Calculated properties

[r2SCAN] CeCo2Ge2 (cerium cobalt germanide) [I4/mmm], (001) surface plane, terminated by half a layer of Ce, with Ge beneath: moment within spheres of topmost atoms (Ce) = 0.99 μB, moment within spheres of topmost atoms (Co) = 1.06 μB
[r2SCAN+rVV10] C6H8Cl2CuN2(001) [C2/m], terminated by 2 H, with 2 H beneath: moment within spheres of topmost atoms (Cu) = 0.59 μB
[r2SCAN+U] Ba3Mn2PtO9 (barium manganese platinum oxide) [R-3m], (01-12) surface plane, terminated by half a layer of O, with Ba beneath: moment within spheres of topmost atoms (Mn) = 2.40 μB
[r2SCAN] V4MoFe [P4/mmm], (110) surface, ending in V4MoFe over V4MoFe: moment within spheres of topmost atoms (Fe) = 2.57 μB
[r2SCAN+U] Sr6BiFe(BO3)6(31-42) [R-3], terminated by 2 O, with O beneath: moment within spheres of topmost atoms (Fe) = 3.93 μB
[r2SCAN] MnFe3Si8 (manganese iron silicide) [P4/mmm], (104) surface plane, terminated by 4 Si, with MnFe3 beneath: moment within spheres of topmost atoms (Mn) = 2.90 μB
[r2SCAN+U] 6H hexagonal perovskite Ba3Cr2MoO9(10-12), terminated by half a layer of Ba, with BaO2 beneath: moment within spheres of topmost atoms (Cr) = 2.16 μB
[r2SCAN] Ba4Ru3O10 (barium ruthenium oxide) [Cmce], (001) surface plane, terminated by half a layer of O, with RuO2 beneath: moment within spheres of topmost atoms (Ru) = 1.04 μB
[r2SCAN+U] melilite-type Ba2CoGe2O7(100), O-terminated, with Ba beneath: moment within spheres of topmost atoms (Co) = 2.41 μB
[r2SCAN] YbCuW2O8 (ytterbium copper tungsten oxide) [P2/c], (010) surface plane, terminated by 4 O, with Yb beneath: moment within spheres of topmost atoms (Yb) = 0.63 μB
[r2SCAN] Fe3Si4 (iron silicide) [C2/m], (20-1) surface plane, Si-terminated, with Si and Fe beneath: moment within spheres of topmost atoms (Fe) = 2.51 μB
[r2SCAN] DyFe2Ge2 (dysprosium iron germanide) [I4/mmm], (103) surface plane, Fe-terminated, with Ge beneath (remark: 4f moments left out): moment within spheres of topmost atoms (Fe) = 2.71 μB
[r2SCAN] Ni2GaO4 (nickel gallium oxide) [Fd-3m], (110) surface plane, terminated by half a layer of O, with half a layer of NiO and NiGaO2 beneath: moment within spheres of topmost atoms (Ni) = 1.46 μB
[r2SCAN+rVV10] CeSb2 (cerium antimonide) [Cmce], (110) surface plane, CeSb2-terminated, with CeSb2 beneath: moment within spheres of topmost atoms (Ce) = 1.00 μB
[r2SCAN+U] MnSnF6 (manganese tin fluoride) [R-3], (10-14) surface plane, F-terminated, with F beneath: moment within spheres of topmost atoms (Mn) = 4.09 μB
[r2SCAN] Fe3Co4Si (iron cobalt silicide) [I4/mmm], (001) surface plane, terminated by half a layer of FeSi, with 2 Co beneath: moment within spheres of topmost atoms (Fe) = 3.12 μB, moment within spheres of topmost atoms (Co) = 1.81 μB